First-principles data

MS2 predicts that ordered Sn0.25Si0.25Ge0.5 (P3m1) has a theoretical band gap of 0.00 eV.
LDA gives Li2BeSi (F-43m) a volume of 11.1 Å³/atom.
PBEsol predicts that CaLa2YRu (P4/mmm) has a resistivity times mean free path, ρλ (in the basal plane) of 18.23 10⁻¹⁶ Ω m², a resistivity times mean free path, ρλ (along c) of 16.92 10⁻¹⁶ Ω m², a Poisson's ratio (Hill average) of 0.310, a longitudinal speed of sound in a polycrystal of 3.745 km/s, a transverse speed of sound in a polycrystal of 1.966 km/s and an elastic Debye temperature of 203.5 K.
r2SCAN predicts that Rb4AlGa3Si2Ge2 (Imm2) (+0.8% uniaxial strain along [001]) has an energy relative to the unstrained cell of 0.576 meV/atom and a uniaxial stress, positive in tension of 0.768 GPa.
r2SCAN predicts that SiO2 (Ibam) has a longest distance from O to its first shell of neighbours of 1.622 Å.
r2SCAN gives Cs2SnS2O8 (R-3m) a volume of 16.6 Å³/atom.
SCAN predicts that SrIr5 (P6/mmm) has a volume of 17.1 Å³/atom.
SOGGA11 gives Ca4AuCu (I422) a density of states within about 0.2 eV of the Fermi level of 0.756 states/eV per atom.
r2SCAN+D3(BJ) gives MgCaO2 (R-3m) (-2.4% biaxial strain in the (0001) plane, other dimensions held) a lowest optical phonon at the zone centre (negative if imaginary) of 238.1 cm⁻¹, a mean electronic relative permittivity of 3.385, a long-wavelength refractive index (mean over directions) of 1.840 and a birefringence (extraordinary less ordinary index) of 0.011.
r2SCAN gives ordered AlP0.5As0.5 (P3m1) (-1.2% biaxial strain in the (0001) plane) a theoretical band gap of 2.03 eV.
HSE06 predicts that BaPtWO6 (P312) has a density of 7.397 g/cm³, a mean distance to the nearest neighbour of 2.014 Å, a lattice constant a of 5.269 Å, a lattice constant c of 5.717 Å and a mean distance from the Ba site to its 6 nearest neighbours of 2.690 Å.
MACE-MPA-0+D3(BJ) (machine-learned potential) predicts that CaPbCdO2I2 (Cm) has a bulk modulus of 34 GPa.